Calculated properties

Task: estimate the WC result for Al6As5Sb in Cm, no. 8.
Answer: me* 0.14 m₀

Q: What does DFT-PBEsol give for SnGeSi2O8 in P3m1, no. 156?
A: The me* is 0.56 m₀.

Task: estimate the vdW-DF-cx result for BeZn4Te5 in I-4m2, no. 119.
Answer: me* 0.10 m₀

Experiment gives unstrained TiO2 (anatase, I41/amd) an electron mass of 1 m_e (approximate).
Q: What does DFT-PBE give for TiO2 (titanium dioxide) in P3_221, no. 154 (biaxial ε∥ = +1.6%, (0001) plane)?
A: The me* is 1.19 m₀.